Computed values

compound & system & theory & remark & result \\
\hline
interstitial Ni atom in organosilicate glass (SiCOH) with one methyl per three Si atoms & charge: +1, configurational average over supercells & DFT-r2SCAN & the glass is a bond-switching model & atoms-in-molecules charge of Ni in the pre-migration state 0.75 e; initial-state total magnetic moment for migration 1 μB; minimum Ni–neighbour separation at the beginning of the migration path 2.03 angstrom; distortion energy of the amorphous matrix in the initial state of migration 0.72 eV \\
Zn at the Ru(0001)/Ta-terminated WC-type TaN(0001) coincidence interface & area per solute 1.01 nm², supercell with 16:13 surface cells, rotation angle 13.9°, in-plane strains in TaN of 2.2% and 2.2% & DFT-PBEsol & the same calculation in r2SCAN missed its lab check; an idealized interface, with no sites tried inside the TaN; the conductor would break within itself first & Rice-Wang change in cleavage work per impurity atom (negative when embrittling), impurity left on the TaN side of the cleaved interface -0.63 eV \\